First-principles data

compound, system, theory, remark, "log10 of the forward prefactor in s⁻¹ at 250 °C, with the adsorbed state as the initial state", decadic logarithm of the rate coefficient in s⁻¹ for reaction out of the adsorbed state at 250 °C
non-crystalline SiO2 with 4.1 surface OH groups per square nanometer, "reaction O-H* + SiHCl3 → O-SiCl3* + H2, supercell area 1.45 nm², p_gas = 10 Pa", transition-state theory on r2SCAN+rVV10, this method missed its lab check on sticking probabilities; one patch of a glass that a learned potential made; the slab has a lower form; with estimated vibrations, 10.3, -0.7